Calculated properties

orthorhombic germanium selenide, magnesium interstitial (Mg_{i}) / hybrid DFT (HSE06) (remark: this charge state isn't settled) / distance from the Mg atom to its nearest neighbour, Se (charge +2) 2.53 Å